Computed values

calcium metaborate (space group Cc, No. 9) was studied in r2SCAN + SOC, where its valence spin splitting equals 0.00 meV and its conduction spin splitting equals 0.00 meV.

Within r2SCAN + SOC, Au2TiTe3 (space group C2/m) is found to have a valence spin splitting of 0.00 meV, a valence spin splitting coefficient α of 0.00 eV Å, a conduction spin splitting of 0.00 meV and a conduction spin splitting coefficient α of 0.00 eV Å.

Within r2SCAN + SOC, trifluorophenylboronic acid (space group P1̄, No. 2) is found to have a valence spin splitting of 0.00 meV, a valence spin splitting coefficient α of 0.00 eV Å, a conduction spin splitting of 0.00 meV and a conduction spin splitting coefficient α of 0.00 eV Å.

Rb₃AgMg₂Cl₈ (space group P3̄m1, No. 164) was studied in r2SCAN + SOC, where its valence spin splitting equals 0.00 meV, its valence spin splitting coefficient α equals 0.00 eV Å, its conduction spin splitting equals 0.00 meV and its conduction spin splitting coefficient α equals 0.00 eV Å.

Within r2SCAN + SOC, LaGeSe₃ (space group P2₁/c, No. 14) is found to have a valence spin splitting of 0.00 meV, a valence spin splitting coefficient α of 0.00 eV Å, a conduction spin splitting of 0.00 meV and a conduction spin splitting coefficient α of 0.00 eV Å.

Na₂CdZrS₄ (space group P2/m, No. 10) was studied in r2SCAN + SOC, where its valence spin splitting equals 0.00 meV, its valence spin splitting coefficient α equals 0.00 eV Å, its conduction spin splitting equals 0.00 meV and its conduction spin splitting coefficient α equals 0.00 eV Å.

Within r2SCAN + SOC, K2(PF6)Br (space group C2/m) is found to have a valence spin splitting of 0.00 meV, a valence spin splitting coefficient α of 0.00 eV Å, a conduction spin splitting of 0.00 meV and a conduction spin splitting coefficient α of 0.00 eV Å.

Within r2SCAN + SOC, NaLiSiAs₂ (space group C2/m, No. 12) is found to have a valence spin splitting of 0.00 meV, a valence spin splitting coefficient α of 0.00 eV Å, a conduction spin splitting of 0.00 meV and a conduction spin splitting coefficient α of 0.00 eV Å.

YCuSnS₃ (space group P2₁/m, No. 11) was studied in r2SCAN + SOC, where its valence spin splitting equals 0.00 meV, its valence spin splitting coefficient α equals 0.00 eV Å, its conduction spin splitting equals 0.00 meV and its conduction spin splitting coefficient α equals 0.00 eV Å.

FrBa₂Zn₂F₉ (space group R3m, No. 160) was studied in r2SCAN + SOC, where its valence spin splitting equals 2 meV and its conduction spin splitting equals 0.00 meV.

Within r2SCAN + SOC, FrHS₃ (space group P2₁, No. 4) is found to have a valence spin splitting of 7 meV, a valence spin splitting coefficient α of 0.08 eV Å, a conduction spin splitting of 9 meV and a conduction spin splitting coefficient α of 0.16 eV Å.

Within r2SCAN + SOC, PbGa₂I₂Br₂ (space group C2/m, No. 12) is found to have a valence spin splitting of 0.00 meV, a valence spin splitting coefficient α of 0.00 eV Å, a conduction spin splitting of 0.00 meV and a conduction spin splitting coefficient α of 0.00 eV Å.